Computed values

With B3LYP-D4/C-PCM, we obtain for the SiH(SiH3)F-SiH3 + HO2⁻ reaction in water (Si–Si bond oxidation, silicon cluster model) (with 3 extra water molecules treated explicitly, 1 mol L⁻¹ etchant, oxidation via a multistep mechanism) (remark: this method missed its lab check; rough, as its top isn't a saddle) a Gibbs energy rise at 25 °C (between the two points that set ωB97M-V's barrier) of 26.5 kJ/mol.
Calculations on acid hydrolysis of the Si–N bond in the silicon nitride cluster model Si(NHSiH3)2F-NHSiH3 by H3O⁺ in aqueous solution (microsolvated by 3 extra waters, 1 mol/L etchant, associative route) with B3LYP-D4/C-PCM (remark: this method missed its lab check; ωB97M-V's Si-N barriers are far below those from measured etch rates) yield a Gibbs energy rise at 25 °C (between the two points that set ωB97M-V's barrier) of 51.3 kJ/mol.
Calculations on the reaction of the F⁻ anion with ScF2(H2O)–OSc(OH)2(H2O) (model compound for Sc2O3) that cleaves the Sc–O linkage in water (with 3 extra explicit water molecules and 1 M etchant, route where the new group first attaches to the metal) with B3LYP-D4/C-PCM (remark: this method missed its lab check; the metal has fewer neighbors than in many solids, so may react far more easily than its film; the metal may hold too few waters; ωB97M-V's barriers on metals are below measured ones; forms with a further bridge, which can be much lower, were left out) yield a Gibbs energy rise at 25 °C (between the two points that set ωB97M-V's barrier) of 49.3 kJ/mol.
Calculations on the aqueous cleavage of the P-O bond of PO(OH)2-OSi(OH)3 (a cluster model of phosphosilicate glass) by OH⁻ (3 further explicit waters, etchant at 1 mol/L, direct path with no adduct) with B3LYP-D4/C-PCM (remark: this method missed its lab check) yield a Gibbs energy rise at 25 °C (between the two points that set ωB97M-V's barrier) of 122.2 kJ/mol.
With B3LYP-D4/C-PCM, we obtain for the Si–O bond-breaking reaction of Si(OH)2F-OSi(OH)3 (SiO2 cluster model) in water with NH2OH as the O-nucleophile (microsolvated by 3 extra waters, 1 mol/L etchant, associative route) (remark: this method missed its lab check) a Gibbs energy rise at 25 °C (between the two points that set ωB97M-V's barrier) of 72.0 kJ/mol.
Calculations on HF-induced splitting of Ge(OH)F2-OGe(OH)3 (GeO2 model cluster) at its Ge–O bond under aqueous conditions (microsolvated by 3 extra waters, 1 mol/L etchant, associative route) with B3LYP-D4/C-PCM (remark: this method missed its lab check) yield a Gibbs energy rise at 25 °C (between the two points that set ωB97M-V's barrier) of 35.8 kJ/mol.
Calculations on Ge–Si oxidation by HOCl(aq) in SiGe modeled as the Ge(SiH3)(OH)2-SiH3 cluster (with 3 extra water molecules treated explicitly, 1 mol L⁻¹ etchant, oxidation via a multistep mechanism) with B3LYP-D4/C-PCM (remark: this method missed its lab check; ωB97M-V's barriers for Ge and SiGe are far above those from measured etch rates) yield a Gibbs energy rise at 25 °C (between the two points that set ωB97M-V's barrier) of 53.0 kJ/mol.
Calculations on the aqueous cleavage of the Si-N bond of Si(NHSiH3)2F-NHSiH3 (a cluster model of silicon nitride) by OH⁻ (3 further explicit waters, etchant at 1 mol/L, associative path) with B3LYP-D4/C-PCM (remark: this method missed its lab check; ωB97M-V's Si-N barriers are far below those from measured etch rates) yield a Gibbs energy rise at 25 °C (between the two points that set ωB97M-V's barrier) of 58.0 kJ/mol.
Calculations on the aqueous oxidation of the Si-Si bond of SiH2-SiH2 in the ring SiH2(SiH2)3 (a cluster model of amorphous silicon) by peracetic acid (3 further explicit waters, etchant at 1 mol/L, multistep oxidation) with B3LYP-D4/C-PCM (remark: this method missed its lab check) yield a Gibbs energy rise at 25 °C (between the two points that set ωB97M-V's barrier) of 89.3 kJ/mol.
Calculations on the aqueous cleavage of the Si-N bond of Si(OH)2-NH in the ring Si(OH)2NH(SiH2NH)2 (a cluster model of silicon nitride) by water (in neat water with 3 additional explicit waters, direct route without adduct formation) with B3LYP-D4/C-PCM (remark: this method missed its lab check; ωB97M-V's Si-N barriers are far below those from measured etch rates) yield a Gibbs energy rise at 25 °C (between the two points that set ωB97M-V's barrier) of 93.2 kJ/mol.
Calculations on the reaction of the silicon oxynitride model cluster Si(NH2)2(OH)-OSiH3 with HF and H3O⁺ in water to break the Si–O bond (microsolvated by 3 additional H2O, c(preassociated etchant) = 1 mol/L, associative path) with B3LYP-D4/C-PCM (remark: this method missed its lab check; probably overstates the barrier, as another protonated group would leave first) yield a Gibbs energy rise at 25 °C (between the two points that set ωB97M-V's barrier) of 36.3 kJ/mol.
With B3LYP-D4/C-PCM, we obtain for the aqueous cleavage of the Hf-O bond of Hf(OH)3-OZr(OH)3 (a cluster model of doped or mixed HfO2) by F⁻ (with 3 extra explicit water molecules and 1 M etchant, route where the new group first attaches to the metal) (remark: this method missed its lab check; the metal has fewer neighbors than in many solids, so may react far more easily than its film; the metal may hold too few waters; ωB97M-V's barriers on metals are below measured ones; forms with a further bridge, which can be much lower, were left out) a Gibbs energy rise at 25 °C (between the two points that set ωB97M-V's barrier) of 49.4 kJ/mol.
With B3LYP-D4/C-PCM, we obtain for the aqueous cleavage of the Ga-As bond of Ga(OH)2(H2O)-AsH2 (a cluster model of GaAs) by water (no further explicit waters, etchant at 1 mol/L, hydrolysis) (remark: this method missed its lab check; the metal has fewer neighbors than in many solids, so may react far more easily than its film; the metal may hold too few waters; ωB97M-V's barriers on metals are below measured ones) a Gibbs energy rise at 25 °C (between the two points that set ωB97M-V's barrier) of 85.6 kJ/mol.
Calculations on Si–H bond cleavage in the silicon cluster model SiH(SiH3)2-H by HF2⁻ in aqueous solution (1 further explicit water, etchant at 1 mol/L, associative path) with B3LYP-D4/C-PCM (remark: this method missed its lab check; B3LYP-D4 and ωB97M-V disagree, so the saddle may be misplaced; with so few waters the separated reactants lie too high, so the etchant seems too reactive) yield a Gibbs energy rise at 25 °C (between the two points that set ωB97M-V's barrier) of 115.6 kJ/mol.
Calculations on the aqueous hydrolysis of the silicon model compound Si(OH)3-SiH3 at the Si-Si bond (+2 explicit H2O, pure H2O, associative) with B3LYP-D4/C-PCM (remark: this method missed its lab check) yield a Gibbs energy rise at 25 °C (between the two points that set ωB97M-V's barrier) of 101.6 kJ/mol.
With B3LYP-D4/C-PCM, we obtain for the oxidative attack of aqueous HO2⁻ on the Ga–P bond of the Ga(OH)2(H2O)–PH2 cluster model of GaP (with 3 extra water molecules treated explicitly, 1 mol L⁻¹ etchant, oxidation via a multistep mechanism) (remark: this method missed its lab check; B3LYP-D4 and ωB97M-V disagree, so the saddle may be misplaced; the metal has fewer neighbors than in many solids, so may react far more easily than its film; the metal may hold too few waters; ωB97M-V's barriers on metals are below measured ones) a Gibbs energy rise at 25 °C (between the two points that set ωB97M-V's barrier) of 75.1 kJ/mol.
Calculations on the aqueous oxidation of the Si-H bond of Si(SiH3)(NH2)(OH)-H (a cluster model of silicon with nitrogen) by HO2⁻ (with 3 extra water molecules treated explicitly, 1 mol L⁻¹ etchant, oxidation via a multistep mechanism) with B3LYP-D4/C-PCM (remark: this method missed its lab check; probably overstates the barrier, as another protonated group would leave first) yield a Gibbs energy rise at 25 °C (between the two points that set ωB97M-V's barrier) of 41.4 kJ/mol.
Calculations on Si–O bond hydrolysis of the low-k SiCOH model cluster Si(CH3)2F-OSiH3 in liquid water (+3 explicit H2O, pure H2O, associative) with B3LYP-D4/C-PCM (remark: this method missed its lab check; a lower path may exist) yield a Gibbs energy rise at 25 °C (between the two points that set ωB97M-V's barrier) of 112.0 kJ/mol.
With B3LYP-D4/C-PCM, we obtain for H3PO4-induced splitting of Ga(OH)2(H2O)-OGa(OH)2(H2O) (Ga2O3 model cluster) at its Ga–O bond under aqueous conditions (with 3 extra explicit water molecules and 1 M etchant, route where the new group first attaches to the metal) (remark: this method missed its lab check; the metal has fewer neighbors than in many solids, so may react far more easily than its film; the metal may hold too few waters; ωB97M-V's barriers on metals are below measured ones; forms with a further bridge, which can be much lower, were left out) a Gibbs energy rise at 25 °C (between the two points that set ωB97M-V's barrier) of 30.4 kJ/mol.
With B3LYP-D4/C-PCM, we obtain for the aqueous cleavage of the Si-O bond of Si(OH)2-O in the ring Si(OH)2O(Si(OH)2O)3 (a cluster model of SiO2) by F⁻ (3 further explicit waters, etchant at 1 mol/L, associative path) (remark: this method missed its lab check) a Gibbs energy rise at 25 °C (between the two points that set ωB97M-V's barrier) of 66.0 kJ/mol.
Calculations on HF-induced splitting of Si(OSiH3)(OH)2-OSiH3 (SiO2 model cluster) at its Si–O bond under aqueous conditions (microsolvated by 3 extra waters, 1 mol/L etchant, associative route) with B3LYP-D4/C-PCM (remark: this method missed its lab check) yield a Gibbs energy rise at 25 °C (between the two points that set ωB97M-V's barrier) of 63.1 kJ/mol.
Calculations on the scission by HF(aq) with CH3COOH(aq) of the Si–N bond in the Si(NHSiH3)2(OH)-NHSiH3 cluster model of SiN_x (microsolvated by 3 additional H2O, c(preassociated etchant) = 1 mol/L, associative path) with B3LYP-D4/C-PCM (remark: this method missed its lab check; ωB97M-V's Si-N barriers are far below those from measured etch rates) yield a Gibbs energy rise at 25 °C (between the two points that set ωB97M-V's barrier) of 41.1 kJ/mol.
With B3LYP-D4/C-PCM, we obtain for the aqueous cleavage of the Sb-O bond of Sb(OH)2-OSb(OH)2 (a cluster model of the native oxide of a III-V compound of Sb) by HF2⁻ (microsolvated by 3 extra waters, 1 mol/L etchant, associative route) (remark: this method missed its lab check) a Gibbs energy rise at 25 °C (between the two points that set ωB97M-V's barrier) of 20.2 kJ/mol.
With B3LYP-D4/C-PCM, we obtain for the aqueous oxidation of the Si-Si bond of SiH2(OH)-Si(SiH3)2GeH3 (a cluster model of SiGe) by peracetic acid (with 3 extra water molecules treated explicitly, 1 mol L⁻¹ etchant, oxidation via a multistep mechanism) (remark: this method missed its lab check) a Gibbs energy rise at 25 °C (between the two points that set ωB97M-V's barrier) of 73.5 kJ/mol.
Calculations on the combined attack of HF(aq) and H3O⁺(aq) that cleaves the Si–N bond in silicon nitride modeled as the cluster Si(NHSiH3)2(OH)-NHSiH3 (microsolvated by 3 additional H2O, c(preassociated etchant) = 1 mol/L, associative path) with B3LYP-D4/C-PCM (remark: this method missed its lab check; ωB97M-V's Si-N barriers are far below those from measured etch rates) yield a Gibbs energy rise at 25 °C (between the two points that set ωB97M-V's barrier) of 36.9 kJ/mol.
With B3LYP-D4/C-PCM, we obtain for the aqueous cleavage of the Ge-Ge bond of GeH(GeH3)(OH)-GeH3 (a cluster model of germanium) by OH⁻ (3 further explicit waters, etchant at 1 mol/L, associative path) (remark: this method missed its lab check; ωB97M-V's barriers for Ge and SiGe are far above those from measured etch rates) a Gibbs energy rise at 25 °C (between the two points that set ωB97M-V's barrier) of 84.9 kJ/mol.
With B3LYP-D4/C-PCM, we obtain for the aqueous oxidation of the Si-Si bond of SiH(OSiH3)(SiH3)-SiH3 (a cluster model of silicon's native oxide) by HO2⁻ (3 further explicit waters, etchant at 1 mol/L, multistep oxidation) (remark: this method missed its lab check) a Gibbs energy rise at 25 °C (between the two points that set ωB97M-V's barrier) of 35.0 kJ/mol.
With B3LYP-D4/C-PCM, we obtain for the aqueous cleavage of the Ge-Sn bond of GeF3-SnH3 (a cluster model of GeSn) by HF2⁻ (3 further explicit waters, etchant at 1 mol/L, associative path) (remark: this method missed its lab check; B3LYP-D4 and ωB97M-V disagree, so the saddle may be misplaced) a Gibbs energy rise at 25 °C (between the two points that set ωB97M-V's barrier) of 155.4 kJ/mol.
With B3LYP-D4/C-PCM, we obtain for the cleavage of the Y–O bond by H2O2 (O–O bond retained) in water for the Y(OH)F(H2O)-OY(OH)2(H2O) cluster model of Y2O3 (with 3 extra explicit water molecules and 1 M etchant, route where the new group first attaches to the metal) (remark: this method missed its lab check; the metal has fewer neighbors than in many solids, so may react far more easily than its film; the metal may hold too few waters; ωB97M-V's barriers on metals are below measured ones; forms with a further bridge, which can be much lower, were left out) a Gibbs energy rise at 25 °C (between the two points that set ωB97M-V's barrier) of 33.2 kJ/mol.
Calculations on aqueous-phase Ta–O bond scission in the Ta2O5 cluster model TaO(OH)2-OTaO(OH)2 by HO2⁻ without O–O cleavage in the anion (with 3 extra explicit water molecules and 1 M etchant, route where the new group first attaches to the metal) with B3LYP-D4/C-PCM (remark: this method missed its lab check; rough, as its top isn't a saddle; the metal has fewer neighbors than in many solids, so may react far more easily than its film; the metal may hold too few waters; ωB97M-V's barriers on metals are below measured ones; forms with a further bridge, which can be much lower, were left out) yield a Gibbs energy rise at 25 °C (between the two points that set ωB97M-V's barrier) of 55.1 kJ/mol.
Calculations on silicon oxidation by aqueous H2O2 in the cluster approximation (Si-Si bond of Si(SiH3)F2-SiH3) (with 3 extra water molecules treated explicitly, 1 mol L⁻¹ etchant, oxidation via a multistep mechanism) with B3LYP-D4/C-PCM (remark: this method missed its lab check) yield a Gibbs energy rise at 25 °C (between the two points that set ωB97M-V's barrier) of 59.2 kJ/mol.
Calculations on Si–Si scission by aqueous N(CH3)4⁺/OH⁻ in Si(SiH3)(OH)2-SiH3 (Si cluster model) (microsolvated by 3 additional H2O, c(preassociated etchant) = 1 mol/L, associative path) with B3LYP-D4/C-PCM (remark: this method missed its lab check) yield a Gibbs energy rise at 25 °C (between the two points that set ωB97M-V's barrier) of 70.4 kJ/mol.